r2SCAN+rVV10 run on cubic Rb₃YF₆ [Fm-3m, No. 225] finished: energy of formation = -3.53 eV/atom
DFT-r2SCAN run on orthorhombic Hf₃B₄ [Immm, No. 71] finished: energy of formation = -0.92 eV/atom